Simulation summary

compound & space group & case & functional & result \\
\hline
HfWO₅ & Pmn2₁ & at 16 GPa & HSE06@PBE & calculated E_g (direct) 2.460 eV \\
ordered Hf₀.₅Zr₀.₅Se₂ & Pmmn & - & DFT-PBE & mass per unit volume 6.735 g/cm^3; mean nearest-neighbour (NN) spacing 2.685 Å; lattice parameter along the a axis 4.629 Å; b 4.630 Å; c 13.47 Å; ⟨d⟩ from the Se site to its 2 NNs 2.686 Å \\